r2SCAN predicts that La$_{2}$AgO$_{2}$ [I4/mmm] has a colour CIELAB (L*) of 55, a colour CIELAB (a*) of 2, a colour CIELAB (b*) of -3 and a colour CIELAB (C*) of 4.

r2SCAN gives SrLa$_{2}$Mg$_{3}$ [P4/mmm] a colour CIELAB (L*) of 81, a colour CIELAB (a*) of -3, a colour CIELAB (b*) of 4 and a colour CIELAB (C*) of 5.

r2SCAN predicts that Mg$_{5}$Pd [Cmmm] has a colour CIELAB (L*) of 91, a colour CIELAB (a*) of -1, a colour CIELAB (b*) of 0.00 and a colour CIELAB (C*) of 1.

r2SCAN predicts that LaRhPtP [P4/nmm] has a colour CIELAB (L*) of 69, a colour CIELAB (a*) of -1, a colour CIELAB (b*) of -3 and a colour CIELAB (C*) of 3.

r2SCAN predicts that Tm3Os [Pnma] has a colour CIELAB (L*) of 77, a colour CIELAB (a*) of -1, a colour CIELAB (b*) of 1 and a colour CIELAB (C*) of 1.

r2SCAN gives NiPd3Cu12 [P4/mmm] a colour CIELAB (L*) of 83, a colour CIELAB (a*) of 1, a colour CIELAB (b*) of 5 and a colour CIELAB (C*) of 5.

r2SCAN gives NiZn [C2/m] a colour CIELAB (L*) of 76, a colour CIELAB (a*) of 2, a colour CIELAB (b*) of 5 and a colour CIELAB (C*) of 6.

r2SCAN predicts that Nb3Rh [Fm-3m] has a colour CIELAB (L*) of 88, a colour CIELAB (a*) of -1, a colour CIELAB (b*) of 4 and a colour CIELAB (C*) of 4.

r2SCAN gives MnNiPtIn [F-43m] a colour CIELAB (L*) of 75, a colour CIELAB (a*) of -5, a colour CIELAB (b*) of 3 and a colour CIELAB (C*) of 6.

r2SCAN gives La$_{2}$ScZn$_{3}$ [P6$_{3}$/mmc] a colour CIELAB (L*) of 85, a colour CIELAB (a*) of -1, a colour CIELAB (b*) of 0.00 and a colour CIELAB (C*) of 1.

r2SCAN gives BaNiSn3 [Pmn21] a colour CIELAB (L*) of 81, a colour CIELAB (a*) of 0.00, a colour CIELAB (b*) of 4 and a colour CIELAB (C*) of 4.

r2SCAN gives NbV2W3Mo6 [Cmmm] a colour CIELAB (L*) of 81, a colour CIELAB (a*) of 1, a colour CIELAB (b*) of 0.00 and a colour CIELAB (C*) of 1.